Computed values

Calculations on CuZn5 in R32 with r²SCAN yield a lowest optical phonon at the zone centre (negative if imaginary) of 100.3 cm⁻¹.
Calculations on GdNbO4 in P2/c with HSE06 yield a lowest optical phonon at the zone centre (negative if imaginary) of 112.9 cm⁻¹.
With GGA-PBEsol, we obtain for Ti2SnN in R-3m a lowest optical phonon at the zone centre (negative if imaginary) of 101.7 cm⁻¹.
With PBEsol+U, we obtain for cubic aluminum vanadate (AlVO4) in F-43m a lowest optical phonon at the zone centre (negative if imaginary) of -57.60 cm⁻¹.
With r²SCAN, we obtain for rhombohedral PbRhCl6 (lead rhodium chloride) in R-3m (at the lattice parameters of BaRhCl6) a lowest optical phonon at the zone centre (negative if imaginary) of -50.72 cm⁻¹.
With PBEsol+SOC, we obtain for tetragonal CsAcF4 (cesium actinium fluoride) in P4/mmm a lowest optical phonon at the zone centre (negative if imaginary) of 62.35 cm⁻¹.
With GGA-PBEsol, we obtain for tetragonal intermetallic Ti2HfGa5 in I4mm a lowest optical phonon at the zone centre (negative if imaginary) of 50.90 cm⁻¹.
With Stillinger-Weber (force field), we obtain for monoclinic Zn4SSeTe2 in Cm a lowest optical phonon at the zone centre (negative if imaginary) of 78.94 cm⁻¹.
With MACE-MPA-0 (machine-learned potential), we obtain for GdScO2 in R-3m (at 4 GPa) a lowest optical phonon at the zone centre (negative if imaginary) of 122.8 cm⁻¹.
Calculations on GaAl5NAs5 in P3m1 with SevenNet-l3i5 (machine-learned potential) yield a lowest optical phonon at the zone centre (negative if imaginary) of -235.6 cm⁻¹.
Calculations on tetragonal Ag2InGaTe4 (silver indium gallium telluride) in I-4 with HSE06 yield a lowest optical phonon at the zone centre (negative if imaginary) of 32.53 cm⁻¹.
With PET-OMat-S (machine-learned potential), we obtain for orthorhombic Ti2CSi in Pmn21 a lowest optical phonon at the zone centre (negative if imaginary) of 169.6 cm⁻¹.
With PET-OMat-S (machine-learned potential), we obtain for cubic Mg3HgTe4 (magnesium mercury telluride) in P-43m (uniaxial strain ∥ [001]: -1.5%) a lowest optical phonon at the zone centre (negative if imaginary) of 29.53 cm⁻¹.
With r²SCAN, we obtain for tetragonal K2SrSnTe4 (potassium strontium tin telluride) in I-42m (uniaxial strain ∥ [100]: -0.75%) a lowest optical phonon at the zone centre (negative if imaginary) of 50.51 cm⁻¹.
Calculations on trigonal B3PAsSb in P3m1 ((0001) biaxial strain, ε = -1.5%) with r²SCAN yield a lowest optical phonon at the zone centre (negative if imaginary) of 107.8 cm⁻¹, a mean lattice thermal conductivity at 300 K of 221.0 W/(m K), a lattice thermal conductivity across the c axis at 300 K of 274.2 W/(m K), a lattice thermal conductivity along the c axis at 300 K of 114.8 W/(m K) and a mean lattice thermal conductivity at 300 K with a single isotope of each element of 262.5 W/(m K).
With GFN1-xTB (tight binding), we obtain for rhombohedral InAl3BAs5 in R3m a lowest optical phonon at the zone centre (negative if imaginary) of -27.38 cm⁻¹.